When the reaction Mg* + 2 Cl* + 2 HCOOH(g) → Mg vacancy + Mg(HCOO)2(g) + 2 HCl(g) at a top Mg atom (originally bonded to 5 Cl) on (10$\bar{1}$4)-oriented MgCl$_{2}$ surface (in-plane supercell area: 1.56 nm2) is calculated with ωB97M-V//r2SCAN+rVV10 (remark: r2SCAN+rVV10 missed its lab check on which materials etch), the overall reaction energy per atom removed is 2.96 eV.
We ran PBEsol on rescaled r2SCAN geometries on an unsupported (100) film with a thickness of 0.96 nm, made of iridium (Fm$\bar{3}$m) (5-atomic-layer-thick film) and found that its Fermi-level DOS per atom is 0.920 states/(eV atom).